Computed values

- Ge$_{6}$S$_{3}$Se$_{2}$Te in P3m1, neutral O$_\text{i}$ center, 36-atom host supercell, chemical potentials taken from the elemental phases: DFT (PBE) (remark: doubtful: it includes the strain energy of another functional's geometry) formation energy -0.17 eV
- Sb$_{2}$SeTe$_{2}$ in Pm, 2D slab, 2-layer slab: MACE-MPA-0+D3(BJ) (machine-learned potential) cleavage energy 0.46 J/m²